{"compound": "AbA BcB-stacked MoS₂ bilayer at 0° twist", "system": "under a vertical pressure of 0.5 GPa, sites lettered from the bottom, anions in capitals", "method": "rev-vdW-DF2", "remark": "not checked against measurements; sensitive to the choice of valence shells", "interlayer separation measured between the facing planes of atoms [angstrom]": 2.959}